Simulation summary

AgSnF6 in P-1, #2, +3% biaxial strain in the (001) plane, other dimensions held
functional: r²SCAN
electronic DOS in a window of about ±0.2 eV centered on the Fermi energy: 0.590 states/eV per atom
strain-induced change in total energy: 2.287 meV/atom
mean in-plane stress σ_∥ (positive = tensile): 0.766 GPa

HfRh in Pmma, #51
functional: r²SCAN
electronic DOS in a window of about ±0.2 eV centered on the Fermi energy: 0.735 states/eV per atom
⟨v_F⟩: 4.972 10⁵ m/s
direction-averaged ω_p: 5.780 eV
orientation-averaged ρλ product: 8.461 10⁻¹⁶ Ω m²

Zr2Ir in I4/mcm, #140, +4.5% shear strain between [100] and [001]
functional: GGA-PBEsol
electronic DOS in a window of about ±0.2 eV centered on the Fermi energy: 1.199 states/eV per atom
strain-induced change in total energy: 4.153 meV/atom
shear stress τ: 1.505 GPa

HfMoSi2C4 in P3m1, #156
functional: TPSS
electronic DOS in a window of about ±0.2 eV centered on the Fermi energy: 0.373 states/eV per atom

MoIr2CuAl4 in P4mm, #99
functional: HISS
electronic DOS in a window of about ±0.2 eV centered on the Fermi energy: 0.175 states/eV per atom
spin polarisation near the Fermi level: 20.84 %
maximum atom-resolved spin moment: 1.459 μB

Hf3C2N in P-3m1, #164
functional: HSE12s
electronic DOS in a window of about ±0.2 eV centered on the Fermi energy: 0.127 states/eV per atom

Ta2CoRu5 in I4/mmm, #139
functional: r²SCAN
electronic DOS in a window of about ±0.2 eV centered on the Fermi energy: 1.047 states/eV per atom

VRuIrGa in F-43m, #216
functional: r2SCAN+SOC
electronic DOS in a window of about ±0.2 eV centered on the Fermi energy: 0.689 states/eV per atom
maximum atom-resolved spin moment: 1.074 μB
max. abs. orbital moment on a single atom: 0.026 μB

RhPt5 in C2/m
functional: rVV10
electronic DOS in a window of about ±0.2 eV centered on the Fermi energy: 1.861 states/eV per atom

Ti2SSe2Te in P3m1, #156
functional: HSE
electronic DOS in a window of about ±0.2 eV centered on the Fermi energy: 0.236 states/eV per atom

Co2RhAl3 in P4/mmm, #123
functional: HSE
electronic DOS in a window of about ±0.2 eV centered on the Fermi energy: 0.222 states/eV per atom
spin polarisation near the Fermi level: 20.67 %
maximum atom-resolved spin moment: 0.842 μB

Ta2WMo in F-43m
functional: AM05
electronic DOS in a window of about ±0.2 eV centered on the Fermi energy: 0.689 states/eV per atom
⟨v_F⟩: 6.923 10⁵ m/s

ScGaAl in P4/nmm, #129
functional: HSE
electronic DOS in a window of about ±0.2 eV centered on the Fermi energy: 0.505 states/eV per atom

V5Mo in P4/mmm, #123
functional: BLYP
electronic DOS in a window of about ±0.2 eV centered on the Fermi energy: 1.586 states/eV per atom

La3ZnIn2 in P4/mmm
functional: WC
electronic DOS in a window of about ±0.2 eV centered on the Fermi energy: 0.845 states/eV per atom

BaLa2Au in P4mm, #99
functional: HSE
electronic DOS in a window of about ±0.2 eV centered on the Fermi energy: 1.214 states/eV per atom
⟨v_F⟩: 2.552 10⁵ m/s
shear modulus (VRH average): 12.94 GPa
aggregate Young's modulus Y (VRH): 33.22 GPa
elastic stiffness constant C11: 51.24 GPa
elastic stiffness constant C12: 14.00 GPa

Ru2CuNi in Pmm2, #25, on the lattice of Ru2PtNi
functional: DFT-LDA
electronic DOS in a window of about ±0.2 eV centered on the Fermi energy: 1.023 states/eV per atom
⟨v_F⟩: 3.205 10⁵ m/s

MgTiAuCu in F-43m, #216, on the lattice of MgTiAuAg
functional: GGA-PBEsol
electronic DOS in a window of about ±0.2 eV centered on the Fermi energy: 0.623 states/eV per atom
⟨v_F⟩: 3.563 10⁵ m/s
direction-averaged ω_p: 3.537 eV
orientation-averaged ρλ product: 15.55 10⁻¹⁶ Ω m²

Ti6PtAs2 in P-62m
functional: HSE
electronic DOS in a window of about ±0.2 eV centered on the Fermi energy: 0.533 states/eV per atom

TiAl2Si in I4/mmm, #139
functional: DFT-LDA
electronic DOS in a window of about ±0.2 eV centered on the Fermi energy: 0.461 states/eV per atom
⟨v_F⟩: 3.662 10⁵ m/s
direction-averaged ω_p: 3.649 eV
basal-plane Drude plasma energy ħω_p: 3.558 eV
c-axis Drude plasma frequency: 3.824 eV
orientation-averaged ρλ product: 15.21 10⁻¹⁶ Ω m²

TiPtCu4 in F-43m, #216, +4.5% shear strain between [110] and [001]
functional: HSE
electronic DOS in a window of about ±0.2 eV centered on the Fermi energy: 0.189 states/eV per atom
strain-induced change in total energy: 3.926 meV/atom
shear stress τ: 2.530 GPa

1T-titanium diselenide, +2.4% uniaxial strain along [11-20]
functional: r2SCAN+D3(BJ)
electronic DOS in a window of about ±0.2 eV centered on the Fermi energy: 0.222 states/eV per atom
⟨v_F⟩: 3.021 10⁵ m/s
strain-induced change in total energy: 4.234 meV/atom
stress along the uniaxial loading direction (positive for tension): 2.513 GPa

Zr2Co2NiPd in C2/m, #12
functional: r²SCAN
electronic DOS in a window of about ±0.2 eV centered on the Fermi energy: 1.121 states/eV per atom

titanium ditelluride (TiTe2) in P63mc, #186, +3% biaxial strain in the (0001) plane
functional: DFT-LDA
electronic DOS in a window of about ±0.2 eV centered on the Fermi energy: 0.516 states/eV per atom
strain-induced change in total energy: 13.94 meV/atom
mean in-plane stress σ_∥ (positive = tensile): 2.751 GPa